DFT results

Compound & Space group & System & Theory & E$_{surf}$ [J m⁻²] \\
\hline
Ir$_{2}$TaZrSi$_{2}$ & Pmn2$_{1}$ & (100) surface plane, d$_{slab}$ = 3.9 Å & PBEsol & 2.59 \\